Calculated properties

## OH-terminated α-cristobalite SiO₂(101) with 4.9 single Si-OH groups per nm², band of the antisymmetric Al-O stretch of OH bonded to Al (one mode per cell) at the reacting site before the step Al-O-H* + HfCl4 → Al-O-HfCl3* + HCl (earlier: AlMe3 monomer binds at O-H and loses Me as CH4, then H2O replaces the grafted group's Me with OH, releasing CH4 (twice)), simulation cell of 1.6 nm²
DFT (PBEsol) results
remark: not checked against measurements; rough, from few k-points
infrared intensity (per cell, summed over both in-plane directions): 90 km/mol